MgCu2GeTe4 (I-42m), biaxial ε_∥ = +1.5%, (001) plane by r2SCAN (remark: without LO-TO splitting) -> ω_max(Γ) 252 cm⁻¹